Calculated properties

A (11$\bar{2}$0) thin film of Bi$_2$AuAs (~10 Å thick, indexed on the ordered crystal's axes) was studied in vdW-DF3-opt1, where its WF equals 4.53 eV.
A two-dimensional structure of NbAsSe$_5$ in P2$_1$/m, monoclinic (thickness of 2 layers) was studied in LDA (remark: doubtful), where its WF equals 4.85 eV.
Within GGA-PBEsol, a (100) film of Rb3NiO2 (about 9 Å thick, with K for the outermost Rb) is found to have a WF of 1.97 eV.
Within WC, a (110) thin film of Co$_2$Fe$_3$Mn$_2$ (thickness t ≈ 11 Å (ordered-cell indices), Pt substitution at the outermost Co sites) (remark: doubtful) is found to have a WF of 4.81 eV.
Within GGA-PBEsol, Ca$_5$Sr$_4$Ba$_4$(100) in I4/m, tetragonal (t$_{film}$ = 14.8 Å) is found to have a WF of 2.41 eV.
Within HSE06, Zn$_4$AuPd$_3$(110) in P4/mmm, tetragonal (t$_{film}$ = 6.1 Å) is found to have a WF of 4.47 eV.
Within GGA-PBEsol, the (100) surface of Fe2Pd6Cu in Fmmm (7.8 Å film) is found to have a WF of 4.94 eV.
Within r²SCAN, MnYC$_2$(11$\bar{2}$0) in P6$_3$/mmc, hexagonal (t$_{film}$ = 8.4 Å) (remark: doubtful) is found to have a WF of 2.82 eV.
Ti$_3$C(010) in Immm, orthorhombic (t$_{film}$ = 12.5 Å) was studied in HISS, where its WF equals 3.43 eV.
Within GGA-PBEsol, Al$_5$Cu$_2$CoRh$_2$(010) in Amm2, orthorhombic (t$_{film}$ = 6.3 Å) is found to have a WF of 4.76 eV.
In$_5$Y$_4$Ba(110) in P4/mmm, tetragonal (t$_{film}$ = 5.3 Å) was studied in HSE06, where its WF equals 3.29 eV.
Within r2SCAN+D3(BJ)+SOC, InCu$_2$Sc$_2$(100) in P4/mbm, tetragonal (t$_{film}$ = 3.6 Å) is found to have a WF of 3.43 eV.
Within GGA-PBEsol, Sn$_2$V(0001) in P6$_2$22, hexagonal (t$_{film}$ = 9.7 Å) (remark: doubtful) is found to have a WF of 4.20 eV.
Within r²SCAN, CoMoNbTi(100) in Imm2, orthorhombic (t$_{film}$ = 8.0 Å) (remark: doubtful: the cells may differ in a second way, such as a distortion that only some of them made, so their differences needn't come from the stated change) is found to have a WF of 3.48 eV.
Sn$_4$Ni$_2$Ca$_3$(010) in C2/m, monoclinic (t$_{film}$ = 6.8 Å) was studied in HSE06, where its WF equals 3.75 eV.
Within GGA-PBEsol, SnAuNiSb(11$\bar{2}$0) in P3m1, trigonal (t$_{film}$ = 8.2 Å) is found to have a WF of 4.67 eV.
Within r2SCAN+SOC, Au$_3$Zr(100) in Pmmn, orthorhombic (t$_{film}$ = 7.2 Å) is found to have a WF of 4.58 eV.
CuNi$_2$Ti(100) in Pmmn, orthorhombic (t$_{film}$ = 6.3 Å) was studied in HSE06, where its WF equals 4.44 eV.
Within GGA-PBEsol, Cr$_2$CoSe$_4$(110) in C2/m, monoclinic (t$_{film}$ = 6.8 Å) (remark: doubtful) is found to have a WF of 4.93 eV.
Within rVV10, a sheet of NbW4S10 in Cm (1 layer) is found to have a WF of 5.84 eV.
A (100) film of CaPtAl (about 7 Å thick, with Ga for the outermost Al) was studied in HSE06 (remark: doubtful), where its WF equals 3.96 eV.
Within mTASK, Ga$_3$Pt$_2$Sc$_3$(10$\bar{1}$0) in P$\bar{6}$2m, hexagonal (t$_{film}$ = 6.1 Å) is found to have a WF of 2.71 eV.
AlCu$_5$Ni$_6$(001) in Immm, orthorhombic (t$_{film}$ = 5.3 Å) was studied in GGA-PBEsol, where its WF equals 4.98 eV.
Within r²SCAN, the (100) surface of SrCaSi4 in I-4m2 (6.5 Å film) is found to have a WF of 3.54 eV.